DFT results

Calculations on the reaction [Ce(H2PO4)(H2O)7]²⁺ + H2PO4⁻ ⇌ [Ce(H2PO4)2(H2O)6]⁺ + H2O in aqueous solution (ligand, in any protonation state: phosphate) with PBE0-D3(BJ)/SMD//B3LYP-D4 with no outer waters (remark: the same calculation in ωB97M-V/SMD missed its lab check; the method's mean absolute error on like measurements is 10.0 log units) yield a binding constant expressed as log10 K at 25 °C of 9.1.

Calculations on 4H-SiC (P63mc) doped with zinc to 3.0×10²¹ cm⁻³ (6.25% of the silicon sites) (neutral impurity under periodic boundary conditions, hexagonal-layer site surrounded by 4 C, site-symmetry group 3m, cell held at the undoped r2SCAN lattice, without spin-orbit coupling) with r2SCAN (remark: not checked against measurements; another form is close in energy, and other methods may prefer it; its carriers are neither clearly free nor bound; the valence band edge is ill-defined) yield a calculated band-centre energy of the second-lowest minority-spin gap-state band, referenced to the VBM of 0.49 eV, a calculated minimum of the second-lowest minority-spin dopant-induced band in the gap relative to the valence band maximum of -0.05 eV, a calculated E_top of the second-lowest minority-spin gap impurity band, referenced to E_V of 0.87 eV, a filled fraction of the second-lowest in-gap impurity band (minority spin) of 6 %, a Zn share of the second-lowest minority-spin impurity band in the gap of 19 % and a site-projected weight on the neighbors of Zn (second in-gap impurity band from the bottom, minority spin) of 57 %.

With HSE06, we obtain for interstitial Ar in In3AlAs4 (space group P-43m) (an ordered alloy) (remark: the carriers may be the host's own; a charge may not be stable; a lower state may be missing; this method missed its lab check) a maximum stable charge state, q_max of 2 e and a lowest value of q among the stable charge states of 0.00 e.

With rev-vdW-DF2, we obtain for the decomposition of SiH3N(CH3)2* to SiH2N(CH3)2* + H* over silicon-terminated Mo3Si(110) with preadsorbed bromine (7.4 atoms/nm²) (1.35 nm² of surface per periodic cell) (remark: getting through the layer probably has a higher barrier) a Si–H distance in the transition state, breaking bond of 2.39 angstrom, an absolute value of the transition-state imaginary frequency, frozen slab of 362 cm-1, a net charge on the adsorbate at the saddle point (Bader partitioning) of -0.63 e and an E_ZPE(TS) − E_ZPE(IS) of 0.00 eV.

With r2SCAN, we obtain for F-decorated O vacancy near the interface of amorphous La2O3 on amorphous SiO2 (depth in a-La2O3 = 1.8 Å, relative to interface 1) (remark: one site in one model; the defect moves or rebonds away from this site; a lower structure may be missing; includes a wider rearrangement of the stack; not checked against measurements) an energy gain on capture of a free F atom (positive if bound) without change of the charge state +2 of 4.07 eV and a binding energy with respect to atomic F (positive = exothermic binding) at E_F = E_V + E_g/2 of amorphous La2O3 of 5.62 eV.

Calculations on the band of the O-H stretch of OH bonded to Hf and In (mixed with the O-H stretch of OH bonded to Hf; one mode per cell) at the reacting site after the step Hf-O-H* + InMe3 → Hf-O-InMe2* + CH4 (earlier: HfCl4 binds at O-H and loses Cl as HCl, then H2O replaces the grafted group's Cl with OH, releasing HCl (three times)) on α-cristobalite SiO2(101) slab bearing 4.9 single silanols (≡Si-OH) per square nanometer of surface (cell covering 1.6 square nanometres) with r2SCAN+rVV10 (remark: the product may have lower forms) yield a mean length of the bonds involved in the stretch of 0.959 angstrom, a Cartesian harmonic force constant k coupling the two atoms along their bond of 51.0 eV/Å² and a participation of the named motion in the band of 68 %.

Calculations on the band of the N-H stretch of NH bonded to two Si (2 modes per cell) at the reacting site before the step N-H* + Hf(NMe2)4 → N-Hf(NMe2)3* + HNMe2 on β-Si3N4(10-10) with NH2 and NH coverages of 4.5 and 4.5 nm⁻² (cell covering 1.3 square nanometres) with PBEsol (remark: not checked against measurements) yield a surface-normal component of the infrared intensity per cell of 6.3 km/mol.

With r2SCAN with half a core hole, we obtain for an O atom (neighbours Ga at 1.85 Å (which has 4 O), Ga at 1.90 Å (3 O), Ga at 1.93 Å (4 O); 2.2 Å from the defect) at an O vacancy (charge 0; the missing O was bonded to 4 Ga; nearest metals Ga at 1.8 Å, Ga at 2.1 Å, Ga at 2.3 Å, Ga at 2.3 Å and Ga at 3.2 Å) in amorphous InGaO_x (In/Ga = 1/2) (remark: such values missed their lab check; a learned potential made the glass) a change in oxygen K-edge X-ray absorption onset energy from that of the same atom without the defect of -0.40 eV and a ΔE_centroid (O K-edge XAS, relative to the same atom without the defect) of -0.19 eV.

With r2SCAN, we obtain for Sn interstitial in a-Si2N2O (defect charge +1, E_F at mid-gap, mean over cells (lowest-energy site in each)) (remark: not checked against measurements; a learned potential made the glass; the guest binds to a flaw of the glass in some cells) a dissolution energy relative to bulk Sn of 2.57 eV and an insertion energy relative to an isolated Sn atom of -0.56 eV.

Calculations on P on Si's site next to P on Si's site in ZrSiO4 (space group I41/amd) (charge +1, spin 1/2, about Cs symmetry, nucleus: Zr with 8 O at 2.18 to 2.37 Å, with the most spin) with HSE06 (remark: hardly checked against measurements for such a metal; this charge is never the stable one; the orbital term is left out, and may be large; the isotropic part lacks core polarization) yield a Zr-91 spin-dipolar hyperfine constant A_dip (A∥ = A_iso + 2A_dip) of 27.8 MHz.

With r2SCAN, we obtain for an In atom (bonded to 6 O at 2.15 to 2.34 Å) in amorphous InGaO_x (In/Ga = 1/1) (non-defective cell, melt-quench realization 6) (remark: such values missed their lab check, which had only other elements; a learned potential made the glass; the sign means little, as η is near 1) a C_Q(¹¹⁵In) of 154 MHz and an asymmetry parameter of the nuclear quadrupole interaction of 0.99.

With r2SCAN on HSE06 geometries, we obtain for Zr replacing Al next to C replacing N in wurtzite AlN (space group #186) (Q = -1, S = 1/2, point group ~Cs) a summed spin population Σρ(Al) of 0.27 electrons, a summed spin population Σρ(C) of 0.02 electrons, a summed spin population Σρ(N) of 0.25 electrons and a summed spin population Σρ(Zr) of 0.45 electrons.

Calculations on the reaction Al(iPr-amd)I* → Al(iPr-amd)* + I* on Al/Cu-terminated θ-CuAl2(101) (iPr-amd: N,N'-diisopropylacetamidinate) with rev-vdW-DF2 (remark: this method missed its lab check) yield an E_TS − E_IS, with the adsorbed reactant as initial state of 0.08 eV.

Calculations on a Zn atom (bonded to 5 O; 3.47 Å from the defect) at an O vacancy holding one H (charge +1; as H on metal; the missing O was bonded to 2 Ga and 1 Zn; nearest metals Zn at 1.9 Å, Ga at 2.0 Å, Ga at 3.1 Å, Zn at 3.3 Å and Zn at 3.5 Å) in amorphous Ga-Zn oxide (Ga:Zn = 1:1) with r2SCAN (remark: such values missed their lab check; a learned potential made the glass) yield a C_Q (e²qQ/h) of ⁶⁷Zn of 13.2 MHz and an asymmetry parameter of the nuclear quadrupole interaction of 0.87.

Calculations on a free-standing (111) slab of cubic (Fm-3m) HfO2 with 5 cation layers (44 Å² surface cell, 2 H2O added to each of the top and bottom faces) with r2SCAN+rVV10 (remark: not checked against measurements; the film left that phase as it relaxed, and what it became depends on the search; sensitive to the arrangement of H) yield an avg. bond length (cation layer no. 1 from the higher-vacuum-level surface) of 2.107 angstrom, an avg. bond length (cation layer no. 2 from the higher-vacuum-level surface) of 2.109 angstrom, an avg. bond length (cation layer no. 3 from the higher-vacuum-level surface) of 2.107 angstrom, an avg. bond length (cation layer no. 4 from the higher-vacuum-level surface) of 2.104 angstrom and an avg. bond length (cation layer no. 5 from the higher-vacuum-level surface) of 2.105 angstrom.

Calculations on Be replacing B next to Al replacing B in hexagonal BN (at the measured lattice, charge -1, atom: Al with 4 N at 1.75 to 2.01 Å, part of the defect) with r2SCAN ΔSCF (remark: such values missed their lab check, which had only other elements) yield an Al 2p XPS chemical shift vs. Al on the B site (q = 0) of -0.66 eV, an Al 2p BE shift due to initial-state effects, relative to the Al-on-B defect at q = 0 of -0.62 eV and a final-state screening term in ΔE_B(Al 2p) relative to Al_B(q = 0) of -0.04 eV.

Calculations on the ligand transfer F* + Si(CH3)3(NMe2) → NMe2* + SiF(CH3)3, which hands NMe2 to a top Al atom (originally bonded to 4 F and 2 O) on AlOF (amorphous) (simulation cell with a 1.39 nm² cross-section parallel to the surface) with RPBE//r2SCAN+rVV10 (remark: not checked against measurements; one site of one small amorphous model; the starting site has a lower form) yield an adsorption energy of the reactant in the initial state, negative when bound of 0.38 eV, an energy of the separated products relative to the separated reactants of 0.07 eV, an energy change from the separated reactants to the products as adsorbed, desorption not included of -0.02 eV and an E_des(product) of 0.09 eV.

With PBEsol, we obtain for Zr-doped Σ3 (111)[1-10] symmetric tilt grain boundary of fcc Al (area per solute atom of 0.83 nm²) (remark: only its sign in r2SCAN was checked against measurements; may depend on the cell's size) a Δ(2γ_int) per solute atom in the Rice-Wang model, solute at its most stable site on either fracture surface (negative = embrittling) of 0.20 eV.

Calculations on an In atom (with a share of the trapped electrons; neighbours O at 2.09, 2.16, 2.27 and 2.50 Å; nearest metal In at 2.92 Å; 1.61 Å from the defect) at an O vacancy holding one H (charge -1; as H on metal; the missing O was bonded to 2 In and 2 Ga; nearest metals In at 1.6 Å, In at 2.1 Å, Ga at 2.2 Å, Ga at 2.3 Å and Zn at 3.4 Å) in a-In–Ga–Zn–O with cation ratio In:Ga:Zn = 2:3:1 with LAK ΔSCF on r2SCAN geometries (remark: not checked against measurements; a learned potential made the glass; metals trap two of the electrons, and in HSE06 such forms are almost never as stable as charge +1; without the cell's charged background, about 0.2 eV higher per unit of positive charge) yield an In 3d binding energy relative to the average for indium in the defect-free film of -0.28 eV.

Calculations on an O atom (bonded to C, and to Ta of the surface; one of 4 alike) of intact adsorbed dicobalt hexacarbonyl tert-butylacetylene on distorted cubic TaN(100) without adsorbates (θ = 0.65 nm⁻²) with r2SCAN on r2SCAN+rVV10 geometries (remark: the thin slab distorts; the surface is metastable, as it has a lower form; a lower magnetic state wasn't used; partly dissociated, with a bond stretched by over 18%) yield a ground-state QTAIM charge of O of -1.22 e, a Bader charge on O in the core-hole state, including the charge of the hole of -0.76 e, a number of electrons gained by the adsorbate on core-hole formation from Bader analysis, which overestimates the charge transfer of 0.73 and a spread of initial-state O 1s binding-energy shifts over like sites (maximum minus minimum) of 0.06 eV.

With HSE06, we obtain for interstitial O near the Al2SiO5/GaN(0001) interface (1.3 Å into the GaN from interface 2, the N face, (000-1), of GaN against Al2SiO5, bonded to 4 Ga at charge +2, bonded to 3 Ga at charge -2, Fermi level at the VBM of GaN, against O2 molecules) (remark: one site in one model; includes a wider rearrangement of the stack; not checked against measurements) an E^f (q = -1) of 3.55 eV and an E^f (q = -2) of 5.95 eV.

Calculations on the reaction Si-O + H2 → Si-H + H-O of one molecule with one Si-O bond in boron-doped amorphous silica (4 B per 15 Si, Si30B8O72 supercell) (site selected as typical, Si–O distance 1.62 Å, first shell of 4 O for the attacked Si and 2 Si for the leaving O, Si–O–Si = 136°) with PBE0-D3(BJ) on r2SCAN+rVV10 geometries (remark: not checked against measurements; the glass is a bond-switching model) yield an E(pre-reaction complex) − E(empty glass) − E(free molecule) of 0.06 eV.

With HSE06 on r2SCAN geometries, we obtain for an O atom (bonded to 4 In; to 3 In without the defect; 3.27 Å from the defect) at an O vacancy (charge 0; the missing O was bonded to 2 In and 1 Ga; nearest metals In at 1.7 Å, Ga at 1.8 Å, In at 2.6 Å, Zn at 3.7 Å and Ga at 3.8 Å) in a-In–Ga–Zn–O with cation ratio In:Ga:Zn = 10:1:1 (remark: such values missed their lab check; a learned potential made the glass) a ¹⁷O C_Q of 5.93 MHz.

With PBEsol ΔSCF on r2SCAN+rVV10 geometries, we obtain for a surface Ru atom (bonded to 2 H and 9 Ru, and to Hf of the adsorbate; level with the adsorbate-free surface's top heavy atom; one of 2 alike) beside reacted Hf(OEt)4 (turned into C8H21HfO4 (with H from the slab, on Ru)) on Ru(0001), with a full layer of H in fcc hollows (coverage 0.63 per nm²) (remark: its lab check passed, but had no case like this; other products may be lower) a Ru 3d5/2 BE (vs. E_F, one-point calibration to experiment) of 279.68 eV and a XPS chemical shift of Ru 3d5/2 from the substrate component of -0.31 eV.

Calculations on the aqueous reaction SiF3(N(CH3)(SiH3)) + HF → SiH3(NHCH3) + SiF4 (undissociated molecules at 1 mol/L in pure water, no explicit solvent) with PBE0-D3(BJ)/SMD//B3LYP-D4 (remark: checked against only a few measurements; the continuum hydrates HF too weakly) yield a change in Gibbs energy on reaction at 25 °C of -44.9 kJ/mol.

Calculations on H_i near the interfaces of the ZrO2/SiO2/Si(001) stack (1.4 Å into the amorphous SiO2 from interface 2, the first interface of SiO2 with ZrO2, bonded to 1 O at charge +1, bonded to 3 Zr at charge -1, Fermi level at the VBM of Si, against H2 molecules) with HSE06 (remark: one site in one model; its depth differs with its charge; not checked against measurements) yield an E^f (q = -1) of 1.59 eV.

With PBEsol + Landauer transport, we obtain for Sn at the Σ13 (431)[-111] symmetric tilt grain boundary in bcc Mo (substituting for Mo, 0.99 solute atoms per nm²) (remark: the same calculation in r2SCAN missed its lab check on pure metals' clean boundaries; may not be converged) a solute-induced increase in specific grain boundary resistance of 0.027 fΩ m², an area-normalized resistance of 0.797 fΩ m², an average reflection probability R of 49.5 % and a Landauer conductance divided by cross-sectional area of 0.6207 ×10¹⁵ S/m².

With HSE06 ΔSCF, we obtain for an O atom (bonded to 4 Zr at 2.15 to 2.33 Å; 2.3 Å from the defect's centre; 5.9 Å into the amorphous ZrO2 from the interface) at an O vacancy (charge 0; 5.7 Å into the amorphous ZrO2 from the interface) in a stack of amorphous ZrO2 on an amorphous Al2O3 substrate (remark: atoms' shifts narrowly missed their lab check; one small model of the interface; includes a wider rearrangement of the stack) an O 1s core-level shift relative to the same atom in the defect-free structure of 0.02 eV.

Calculations on a freestanding Hf0.5Zr0.5O2 membrane with (101) faces and 8 cation layers, derived from the polar oIII polymorph (Pca2_1) (spontaneous polarization along c, Hf/Zr/Hf/Zr plane sequence, top and bottom surfaces each with 1 NH3 added per 37 Å²) with r2SCAN+rVV10 (remark: not checked against measurements; it may have no barrier to the lower form; sensitive to the arrangement of H; only metastable; the k-mesh can miss a band edge) yield an electron affinity χ of the positively poled surface, referenced to the bulk conduction band minimum of 1.04 eV and a bulk-referenced electron affinity (negative polarization face) of 2.93 eV.

Calculations on Ca on Ga's site next to a vacancy of O in beta-Ga2O3 (space group C2/m) (charge 0, spin 1/2, on the O site with 3 Ga at a mean 1.91 Å and the Ga site with 6 O at a mean 2.00 Å, about C1 symmetry, nucleus: O with 3 Ga at 1.83 to 1.96 Å, 3.26 Å from the atom with the most spin) with HSE06 (remark: this charge is never the stable one) yield a site-projected net spin of p character (PAW sphere) of 0.009 electrons.

Calculations on an O atom (neighbours Ga at 1.84 Å (which has 4 O), Zn at 2.11 Å (5 O), In at 2.18 Å (6 O), In at 2.20 Å (6 O)) in amorphous In-Ga-Zn oxide (In:Ga:Zn = 3:2:1) (defect-free, quenched sample 5, 1 eV broadening, energy scale calibrated to ZnO's measured peak) with LAK with a full core hole on r2SCAN geometries (remark: not checked against measurements; a learned potential made the glass) yield a peak absorption cross section at the oxygen K edge (1st peak out of 2) of 1.09 Mb and a σ_abs at O K-edge peak 2 of 2 of 0.56 Mb.

Calculations on Cu replacing Ti in tetragonal SrTiO3 (total magnetic moment 1 μB for q = 0 and 2 μB for q = -1, metastable configuration at q = 0) with HISS (remark: may be a broken-symmetry spin state; the carrier changes its orbital on the way; depends on the cell's size; may include a distortion of the host itself; such barriers missed their lab check, and real ones can be far lower) yield a classical hole trapping barrier from configuration-coordinate potential energy curves, defect charge -1 before capture of 0.08 eV.